Compound	Symmetry	System	Functional	Result
lonsdaleite-type Sn	-	under biaxial strain of -0.5% in the (0001) plane	r2SCAN	N(E) within ~0.2 eV of EF 0.025 states/eV per atom; strain energy 0.528 meV per atom; avg. in-plane stress (+ = tension) -0.503 GPa
WRu2Ir	P4/mmm	-	SevenNet-0 (machine-learned potential)	C44 127.3 GPa; polycrystalline Poisson's ratio ν (Hill average) 0.370; longitudinal acoustic velocity (polycrystalline average) 5.112 km s⁻¹; vt (polycrystal) 2.324 km s⁻¹; Debye temperature (elastic) 319.0 K